First-principles data

PBE+D3(BJ) predicts that β-Bi2Pd ((001) biaxial strain, ε = +2.4%) has a softest optical mode frequency at q = 0 (negative if unstable) of 43.65 cm-1.